{"formula": "monoclinic K2PbH2S3", "sg": "Cm", "xc": "HSE", "theoretical band-gap energy [eV]": 2.81}